Computed values

- monoclinic Se4SnZr in No. 10, on the lattice of TiSnSe4: rev-vdW-DF2 avg. NN distance rNN 2.685 angstrom, average of the 6 shortest interatomic distances from the Zr site 2.685 angstrom
- tetragonal CaF4Mg in No. 123, +2% biaxial strain in the (100) plane: GLLB-SC calculated Eg 11.47 eV
- rhombohedral Cd2SeTe in No. 166: PW91 N(E) within ~0.2 eV of EF 0.322 states/eV per atom, ⟨vF⟩ 4.392 10⁵ m/s
- Hg2GeSe4 in I-4, +1.5% biaxial strain in the (100) plane, other dimensions held: LDA energy difference ΔE with respect to the unstrained lattice 2.899 meV per atom, avg. in-plane stress (+ = tension) 1.177 GPa